Simulation summary

At the PBE0-D3(BJ) level, gaseous [InH2(NH2)]2 shows a coordination bond length In-H, central atom to ligand of 1.722 Å, a coordination bond length In-N, central atom to ligand of 2.218 Å, an IAO atomic charge at the In centre of 0.69 e, a net Bader charge on the In center of 1.29 e and a M–M distance, where M is the central atom of 3.316 Å. According to HSE06-D3(BJ)//r2SCAN+rVV10, the etch step F(g) → F (on its neighbour Si), with the surface's Si-Si parted (the first reaction of F• near the Ge-Si dimer bond of (*Ge)2(*SiF)GeF) on Si<sub>0.5</sub>Ge<sub>0.5</sub>(100)-(2×1), with one F on each dimer atom (1.22 nm² surface cell) (remark: this method missed its lab check on barriers; a barrierless path may exist; a lower path may exist; another bond may react more easily; its electronic state is in doubt; one random arrangement of the alloy; semilocal DFT tends to lower or remove radicals' barriers; the etchant has already bound at the start; the saddle may be that of another motion) has a forward activation energy, relative to the initial state (IS) of 0.35 eV and a transition state energy with respect to the separated reactants of -2.31 eV. At the DFT-PBEsol level, Cl substituting for Ni at the coincidence interface of Si-terminated NiSi2(111) with Ti-terminated TiN(111) (one solute atom per 0.88 nm², matched at 7:12 surface cells, rotated by 10.9°, TiN strained by -2.8% and -2.8%) (remark: the same calculation in r2SCAN missed its lab check; an idealized interface, with no sites tried inside the TiN; the conductor would break within itself first) shows a Rice-Wang ΔW<sub>sep</sub> per solute, solute retained on the cleaved NiSi<sub>2</sub> surface (< 0 embrittling) of -1.91 eV. According to ωB97M-V//ωB97X-D3(BJ), the gas-phase dissociation Ga(CH2SiMe3)Cl2⁻ → GaCl2 + CH2SiMe3⁻ (remark: not checked against measurements) has a ΔE of dissociation at 0 K of 3.67 eV. According to harmonic transition-state theory on RPBE//rev-vdW-DF2, the reaction Al(CH3CH(CH2)CH3)2* + CuI* → Al(CH3CH(CH2)CH3)2I* + Cu* on Al-terminated θ-CuAl2(001) (remark: the barrier may be too low, as DFT didn't follow the whole path) has a log10 of the forward rate constant in s⁻¹ at 200 °C, per site at unit coverages of -0.2, a log10 of the forward rate constant in s⁻¹ at 300 °C, per site at unit coverages of 1.8 and a log10 of the forward rate constant in s⁻¹ at 400 °C, per site at unit coverages of 3.2. According to RPBE//r2SCAN+rVV10, the removal of one surface atom as H2O(g) on F-containing amorphous HfO<sub>2</sub> (restructured, HF uptake of 5.0 molecules nm⁻²) (1.20 nm² surface cell) (remark: not checked against measurements; a rebuilt layer, which a real surface needn't reach; an upper bound; one patch of a glass that a learned potential made) has a lowest removal energy found among the sites, with any ligands supplied by the surface of 0.28 eV. According to harmonic transition-state theory on RPBE//rev-vdW-DF2, MoBr<sub>4</sub>* → MoBr<sub>3</sub>* + Br* on the Mo/Si-terminated (110) surface of tetragonal MoSi<sub>2</sub> has a log₁₀ of the forward rate constant k<sub>f</sub> (s⁻¹) at 200 °C of 8.6, a log₁₀ of the forward rate constant k<sub>f</sub> (s⁻¹) at 300 °C of 9.3, a log₁₀ of the forward rate constant k<sub>f</sub> (s⁻¹) at 400 °C of 9.9, a log10(k<sub>rev</sub>/s⁻¹) at 300 °C, per site at unit coverages of 10.3 and a log10 of the reactive uptake coefficient per gas-surface collision at T = 300 °C of 0.0. At the scalar-relativistic r2SCAN level, the tin–barium neutral-atom pair in isolation (unrestricted formalism, lowest electronic state obtained) shows a number of excess majority-spin electrons at a distance of 1.5 Å of 0.00, a number of excess majority-spin electrons at a distance of 1.6 Å of 0.00, a number of excess majority-spin electrons at a distance of 1.8 Å of 0.00, a number of excess majority-spin electrons at a distance of 2 Å of 0.00, a number of excess majority-spin electrons at a distance of 2.2 Å of 0.00 and a number of excess majority-spin electrons at a distance of 2.4 Å of 0.00.